{"formula": "a free-standing (110) film of 3 cation layers cut from non-polar orthorhombic (Pbcn) ZrO2", "case": "indexed on a 5.0 × 5.6 × 5.2 Å cell, bare", "xc": "LDA on r²SCAN+rVV10 geometries", "remark": "not checked against measurements", "parent-crystal ΔE vs. bulk monoclinic (P21/c) [meV per cation]": 198.1}
{"formula": "free-standing (111) slab of polar orthorhombic (Pca21) Hf0.5Zr0.5O2 with 5 cation layers", "case": "polar axis along c, alternating Hf and Zr planes, 3 H2O adsorbed per 45 Å² surface cell on each side", "xc": "r²SCAN+rVV10", "remark": "not checked against measurements", "parent-crystal ΔE vs. bulk monoclinic (P21/c) [meV per cation]": 38.7}
{"formula": "a free-standing (001) film of 2 cation layers cut from polar orthorhombic (Pca21) HfO2", "case": "polar axis c, with 2 × (O replaced by 2 F) on each face per 26 Å² cell, faces named by its polarization as cut", "xc": "one-shot HSE06 on r²SCAN+rVV10 orbitals and geometries", "remark": "not checked against measurements", "parent-crystal ΔE vs. bulk monoclinic (P21/c) [meV per cation]": 71.9}